Crystal; Symmetry; Theory; Surface formation energy [J m-2]
Sc3TaO7 (203) surface; C2/m, monoclinic; r²SCAN; 1.01